First-principles data

Within PBE+SOC, FeCo (space group Pm-3m, #221) (on the lattice of TiCo) is found to have a magnetic moment of 2.36 μB/atom. Measurements on unstrained FeCo (Pm-3m) find a saturation moment per atom of 2.5 μB (0 K).

LaMn4In8 (space group I4/mmm) was studied in r²SCAN, where its magnetic moment equals 1.07 μB/atom.